Calculated properties

formula; symmetry; system; theory; remark; result
ramsdellite titanium dioxide; Pnma; phosphorus on the titanium site, substitution level 1/8; PBEsol+DMFT; -; "max. long-lived d moment (PM state) 0.896 Bohr magnetons; largest instantaneous d-shell moment m_inst 1.390 Bohr magnetons"
monoclinic Co2Ni3Pt2; C2/m; -; PBEsol+DMFT; -; "max. long-lived d moment (PM state) 1.442 Bohr magnetons; largest instantaneous d-shell moment m_inst 1.842 Bohr magnetons; mass enhancement m*/m 3.233"
tetragonal C2OTi6; P4_2/mnm; (001)-oriented surface, slab thickness = 9.2 Å; PBEsol+DMFT; -; "max. long-lived d moment (PM state) 0.323 Bohr magnetons; largest instantaneous d-shell moment m_inst 1.613 Bohr magnetons; mass enhancement m*/m 1.300"
tetragonal FeHfMgSc; P4mm; (110)-oriented surface, slab thickness = 6.5 Å; PBEsol+DMFT; -; "max. long-lived d moment (PM state) 0.253 Bohr magnetons; largest instantaneous d-shell moment m_inst 1.759 Bohr magnetons; mass enhancement m*/m 1.123"
tetragonal Ga2MnPd3; P4/mmm; -; PBEsol+DMFT; -; "max. long-lived d moment (PM state) 3.955 Bohr magnetons; largest instantaneous d-shell moment m_inst 4.031 Bohr magnetons"
tetragonal As3CoIr4La2; P-4m2; neutral argon interstitial, cell size N_atoms = 30; PBEsol+DMFT; -; "max. long-lived d moment (PM state) 0.810 Bohr magnetons; largest instantaneous d-shell moment m_inst 1.600 Bohr magnetons"
cubic Fe2Gd; Fd-3m; neutral iron-on-gadolinium antisite, cell size N_atoms = 24; PBEsol+DMFT; -; "max. long-lived d moment (PM state) 2.571 Bohr magnetons; largest instantaneous d-shell moment m_inst 2.780 Bohr magnetons"
rhombohedral Ba5LiNb4O15; R-3m; neutral oxygen monovacancy (site 1 of 3), cell size N_atoms = 25; PBEsol+DMFT; -; "max. long-lived d moment (PM state) 0.423 Bohr magnetons; largest instantaneous d-shell moment m_inst 1.521 Bohr magnetons"
tetragonal Al2Co2Ti; I4/mmm; zirconium on the titanium site, substitution level 1/5; PBEsol+DMFT; -; "max. long-lived d moment (PM state) 0.595 Bohr magnetons; largest instantaneous d-shell moment m_inst 1.659 Bohr magnetons"
Cr2HfZrN4; R3m; W substituting for Cr (site 1 of 2), 1 in 8; PBEsol+DMFT; -; "max. long-lived d moment (PM state) 2.587 Bohr magnetons; largest instantaneous d-shell moment m_inst 2.861 Bohr magnetons"
hexagonal CoFe9Mn2; P-6m2; -; PBEsol+DMFT; not the ground state; "max. long-lived d moment (PM state) 2.771 Bohr magnetons; largest instantaneous d-shell moment m_inst 3.199 Bohr magnetons"
tetragonal MnPt6Y; P4/mmm; -; PBEsol+DMFT; -; "max. long-lived d moment (PM state) 4.085 Bohr magnetons; largest instantaneous d-shell moment m_inst 4.174 Bohr magnetons"